Calculated properties

When polar o-HfO2 with 6.25% of the cations replaced by Al and 1.56% of the O sites left vacant as compensation (Hf30Al2O63 SQS (one configuration), (001) film strained biaxially by -1%, collective polarization reversal, o-t-o path) is calculated with HSE06 on r2SCAN+rVV10 geometries (remark: the tetragonal structure is distorted), the calculated VBM–CBM gap (at the transition state) is 5.52 eV.

When an O atom (bonded to 3 Ga; 3.57 Å from the defect) at interstitial H (charge -1; as a hydroxyl; nearest metals Ga at 2.4 Å, Ga at 2.7 Å, In at 2.7 Å, Ga at 2.9 Å and Ga at 3.6 Å) in indium gallium oxide (amorphous, 1 In per 5 Ga) is calculated with DFT-r2SCAN (remark: not checked against measurements; a learned potential made the glass; metals trap two of the electrons, and in HSE06 such forms are almost never as stable as charge +1; includes a lasting rearrangement of the glass; without the cell's charged background, about 0.2 eV higher per unit of positive charge; with the core hole its sign may differ), the O 1s BE shift (initial state only) vs. mean O BE of the defect-free film is -0.79 eV and the O 1s binding energy shift in the initial-state approximation, relative to the same atom without the defect is -0.49 eV.

When antipolar orthorhombic Pbca HfO2 with a manganese cation fraction of 9.38% and a compensating oxygen-vacancy concentration of 4.69% of O sites (fully relaxed Hf29Mn3O61 supercell, one special quasi-random structure) is calculated with r2SCAN+rVV10 (remark: not checked against measurements; the polar phase is strongly distorted), the ΔE vs. Pca2_1 is -9.6 meV per formula unit.

When the reaction O-H* + HfCp(NMe2)3 → O-Hf(C5H5)(NMe2)2* + HNMe2 (HfCp(NMe2)3 = (cyclopentadienyl)tris(dimethylamido)hafnium) at a full inhibitor layer of pivalic acid (bound by tBuCOOH + OH* → C5H9O2* + H2O; 2.8 per nm²), less one molecule per cell, on a-SiO2 slab with 4.1 surface OH per nm² (1.45 nm² slab cell, gas phase at 10 Pa) is calculated with transition-state theory on HSE06-D3(BJ)//r2SCAN+rVV10 (remark: not checked against measurements; an unconfirmed saddle; one patch of a glass that a learned potential made; the slab has a lower form; with estimated vibrations), the Arrhenius activation energy of the surface reaction starting from the adsorbed state at 250 °C is 0.91 eV, the log10 k_fwd (k_fwd in s⁻¹, adsorbed reactant) at 250 °C is 1.7, the log10(k_−1/s⁻¹) for the reverse step at 250 °C is 12.1 and the log10 of the reactive sticking coefficient at 250 °C is -8.2.

When Ag substituting for In in InAl7N8 in Cm, monoclinic (ordered compound, μ_i set to the pure elements) is calculated with r2SCAN with HSE06 band edges + a polaron self-interaction correction (remark: not checked against measurements), the defect formation energy E^f for a mid-gap Fermi level is 4.23 eV and the stable charge state q at midgap E_F is -1 e.

We ran ωB97X-D3(BJ) on the pre-reactive complex in the gas-phase reaction of HfCl4 with Si(NH2)4 to give Hf(NH2)Cl3 and SiCl(NH2)3 (singlet; second reactant: a molecular model of an amino group; surface modeled: silicon nitride) and found that its Si–Cl distance (bond formed in the reaction) is 3.45 Å and its bond order (Mayer) of the Si–Cl bond formed on going from reactants to products is 0.05.

When gaseous TaI2 is calculated with PBE0-D3(BJ) (remark: a ground state's spin is unsure), the dipole moment of the molecule, μ is 0.00 D, the HOMO level is -5.99 eV, the calculated E_gap (HOMO-LUMO) is 3.08 eV, the zero-point vibrational energy (ZPVE) is 2.6 kJ mol⁻¹, the standard molar entropy S°_m(298 K) is 338 J/(mol K) and the harmonic ν̃ of the most intense IR band is 230 cm^-1.

We ran DFT-r2SCAN on a Ga atom (bonded to 4 O at 1.80 to 1.89 Å) in amorphous indium gallium zinc oxide with an atomic ratio of In:Ga:Zn = 1:1:2 (undefected host, quenched structure no. 2) (remark: such values missed their lab check; a learned potential made the glass) and found that its ⁷¹Ga NMR quadrupolar coupling parameter C_Q is -14.1 MHz and its asymmetry parameter η of the electric field gradient tensor is 0.23.

When CoCp(CO)2 adsorbed on Si(100)-(2×1), with one F on each dimer atom (non-dissociative adsorption, θ = 0.85 nm⁻²) is calculated with ωB97M-V//r2SCAN+rVV10 (remark: not checked against measurements; at best metastable, as a reacted form is lower in r2SCAN+rVV10), the adsorbate binding energy E_b (more negative = stronger binding) is -0.62 eV.

When the gas-phase dissociative ionization e⁻ + AlMe(SiMe3) → AlMe⁺ + SiMe3 + 2 e⁻ is calculated with ωB97M-V//ωB97X-D3(BJ) (remark: not checked against measurements), the thermodynamic threshold energy at 0 K is 9.03 eV.

When the reaction OsF2(g) → OsF(g) + F(g) is calculated with PBE0-D3(BJ)//ωB97X-D3(BJ) (remark: not checked against measurements; includes a large, rough spin-orbit shift), the bond dissociation energy at 0 K is 5.22 eV.

We ran LAK on r2SCAN geometries on an O atom (bonded to 1 Ga and 3 Zn; 3.48 Å from the defect) at interstitial H (charge +1; as a hydroxyl; nearest metals Ga at 2.3 Å, Zn at 2.4 Å, Zn at 2.5 Å, Ga at 2.6 Å and Zn at 3.2 Å) in InGaZnO4 (amorphous, quench rate = 3 K/ps) (remark: such values missed their lab check; a learned potential made the glass; the sign means little, as η is near 1) and found that its nuclear quadrupole coupling constant C_Q of ¹⁷O is 1.41 MHz.

We ran PBE0-D3(BJ) on the gas-phase reaction SiH3CH2CHCH2 → CH3CHCH2 + SiH2 (remark: the same calculation in ωB97M-V missed its lab check on main-group barriers) and found that its single-step activation enthalpy at 298 K is 268.7 kJ mol⁻¹ and its entropy of activation at 298 K and 1 bar for a single step is 3 J/(mol K).

When one Ne atom on free-standing monolayer h-BN with a triangular nine-atom hole (six B and three N) whose 9 rim atoms each carry one H is calculated with rev-vdW-DF2 on r2SCAN+rVV10 geometries (remark: r2SCAN+rVV10 missed its lab check on the few such cases measured), the adsorption energy at the physisorption minimum (negative for binding) is -0.052 eV.

We ran LDA on r2SCAN+rVV10 geometries on an unsupported 3-cation-layer Hf0.5Zr0.5O2 (101) slab cleaved from the tetragonal P42/nmc phase (indexed on a 3.6 × 3.6 × 5.2 Å cell, Hf and Zr in alternate planes, in-plane lattice relaxed, with areas as cut, bare) (remark: not checked against measurements; the film left that phase as it relaxed, and what it became depends on the search) and found that its slab energy in excess of the bulk crystal divided by the total area of both surfaces is 1.071 J/m2, its ΔE_tot w.r.t. the bulk P21/c phase is 586.7 meV per cation and its magnitude of the vacuum-level offset between the two faces is 0.02 eV.

When the reaction Ru(EtCp)(dmpd)* → Ru(EtCp)* + dmpd* on Ru(10-11) (dmpd: 2,4-dimethylpentadienyl) is calculated with RPBE//rev-vdW-DF2 (remark: the path may rise further; only an estimate, as no saddle converged; the reactant is unbound in this method, so this means little), the forward activation barrier from the adsorbed reactant is 0.54 eV.

When the reaction 1/2 H2(g) → H(surface) on H-covered Pt(111) at a coverage of 7.5 H atoms/nm², starting from the clean surface (in-plane supercell area: 0.80 nm2) is calculated with rev-vdW-DF2//r2SCAN+rVV10 (remark: r2SCAN+rVV10 missed its lab check; r2SCAN+rVV10's magnetism here may be an artefact), the mean ΔE_rxn from zero up to this coverage is -0.44 eV and the average ΔE of reaction over the coverage range from 5.0 per nm² to the present coverage is -0.40 eV.

We ran B2GP-PLYP-D3(BJ)//ωB97X-D3(BJ) on the gas-phase ion-pair formation e⁻ + AlMe2(OH2) → AlMe2⁻ + H2O⁺ + e⁻ (remark: not checked against measurements) and found that its thermodynamic threshold energy at 0 K is 12.16 eV.

When MoOCl4 adsorbed on tetragonal MoSi2(110) with mixed Mo/Si termination is calculated with detailed balance with unit sticking on optB88-vdW//rev-vdW-DF2 (remark: the same calculation in rev-vdW-DF2 missed its lab check on binding energies), the desorption rate constant at 200 °C, log10(k/s⁻¹) is -34.0, the desorption rate constant at 300 °C, log10(k/s⁻¹) is -25.0 and the desorption rate constant at 400 °C, log10(k/s⁻¹) is -18.7.

We ran r2SCAN+rVV10//rev-vdW-DF2 on CH3CH2CH2CH2 on N/Ti-terminated TiN(100) (remark: the same calculation in rev-vdW-DF2 missed its lab check) and found that its energy of formation from CH4(g) and H2(g) is 2.42 eV.

When Ti substituting for Si in β-silicon nitride (lowest-energy configuration for each charge state) is calculated with DFT-r2SCAN (remark: the supercell may bias an open shell's anisotropy; not checked against measurements), the dΔE_f/dε for (001) in-plane biaxial strain (positive in tension), q = -1, ε_F = 0 at the VBM is -167 meV/%, the rate of change of the formation energy with uniaxial-stress tensile strain along [100], q = -1, Fermi energy at the valence band edge, lowest value over orientations is -95 meV/% and the upper limit over orientations of the formation energy vs. tensile strain slope, uniaxial stress along [100], charge -1, Fermi energy at the valence band edge is -20 meV/%.

When the aqueous cleavage of the Si-N bond of Si(NH2)3-NHSi(OH)3 (a cluster model of silicon nitride) by water (helped by H3PO4) (3 further explicit waters, etchant at 1 mol/L, associative path) is calculated with r2SCAN-D4/SMD//B3LYP-D4 (remark: this method missed its lab check), the Gibbs free energy of the product complex relative to the separated reactants at 25 °C is -121.8 kJ mol⁻¹.

We ran r2SCAN-D4//ωB97X-D3(BJ) on the reaction CrCl3(g) → CrCl2(g) + Cl(g) (remark: not checked against measurements) and found that its bond dissociation energy at 0 K is 3.29 eV.

When the gas-phase reaction AlCl → Al + Cl is calculated with optB88-vdW//PBE0-D3(BJ) (remark: not checked against measurements), the enthalpy of reaction at 298 K is 497.6 kJ mol⁻¹.